Simulation summary

compound; space group; functional; result
ordered ScMg₀.₅Hg₀.₅; Fm-3m; r²SCAN; "mean Bader charge (Sc) 1.32 e; mean Bader charge (Mg) 0.38 e; mean Bader charge (Hg) -3.01 e"
GaPd₆Fe; P4/mmm; r²SCAN; "mean Bader charge (Fe) 0.86 e; mean Bader charge (Pd) -0.26 e; mean Bader charge (Ga) 0.68 e"
C13H13NO; P-1; r2SCAN+rVV10; "mean Bader charge (C) 0.07 e; mean Bader charge (H) 0.12 e; mean Bader charge (O) -1.24 e; mean Bader charge (N) -1.20 e"
ZnPt₃Y₂; P6₃/mmc; r²SCAN; "mean Bader charge (Y) 1.70 e; mean Bader charge (Pt) -1.21 e; mean Bader charge (Zn) 0.22 e"
CuY₂Si₃; P6/mmm; r²SCAN; "mean Bader charge (Y) 1.65 e; mean Bader charge (Cu) -0.87 e; mean Bader charge (Si) -0.81 e"
Ta2Mo3; P4/mmm; r²SCAN; "mean Bader charge (Ta) 0.57 e; mean Bader charge (Mo) -0.38 e"
TiNiF₆; Fm-3m; r2SCAN+U; "mean Bader charge (Ni) 1.58 e; mean Bader charge (Ti) 2.61 e; mean Bader charge (F) -0.70 e"
Mn₄SiO₇TeCl₂; P2₁/m; r2SCAN+U+rVV10; "mean Bader charge (Mn) 1.54 e; mean Bader charge (Si) 3.31 e; mean Bader charge (O) -1.47 e; mean Bader charge (Te) 2.32 e; mean Bader charge (Cl) -0.75 e"
FeCr₅Nb₆; Immm; r²SCAN; "mean Bader charge (Nb) 0.44 e; mean Bader charge (Cr) -0.33 e; mean Bader charge (Fe) -0.97 e"
Cs2MoC2O4S5; Pna21; r²SCAN; "mean Bader charge (Cs) 0.89 e; mean Bader charge (Mo) 2.06 e; mean Bader charge (C) 1.28 e; mean Bader charge (O) -1.15 e; mean Bader charge (S) -0.36 e"
ThCuKSe₂S; Cmcm; r2SCAN+rVV10; "mean Bader charge (K) 0.83 e; mean Bader charge (Cu) 0.35 e; mean Bader charge (Th) 2.24 e; mean Bader charge (Se) -1.11 e; mean Bader charge (S) -1.19 e"
C₁₇H₁₅BrO; C2; r2SCAN+rVV10; "mean Bader charge (C) 0.03 e; mean Bader charge (H) 0.05 e; mean Bader charge (O) -1.22 e; mean Bader charge (Br) -0.10 e"
HgSb₄S₈; C2/c; r2SCAN+rVV10; "mean Bader charge (Hg) 0.56 e; mean Bader charge (Sb) 1.29 e; mean Bader charge (S) -0.71 e"
AlVTi; C2/m; r²SCAN; "mean Bader charge (Ti) 0.78 e; mean Bader charge (V) -0.19 e; mean Bader charge (Al) -0.59 e"
Fr2AmF6; P-3m1; r²SCAN; "mean Bader charge (Fr) 0.95 e; mean Bader charge (Am) 2.61 e; mean Bader charge (F) -0.75 e"
3R-Ta₂CS₂; -; r2SCAN+rVV10; "mean Bader charge (Ta) 1.94 e; mean Bader charge (C) -2.05 e; mean Bader charge (S) -0.92 e"